Simulation summary

| formula | symmetry | system | method | stiffness of the softest long-wavelength acoustic wave (at 14% shear strain) [GPa] |
|---|---|---|---|---|
| tantalum trialuminide | No. 139 | D022 lattice held at a constant hydrostatic tension of 2 GPa and sheared along [010] on (001), other stresses relaxed, stress and strain counted from the hydrostatically loaded state | DFT (r2SCAN) | 43.9 |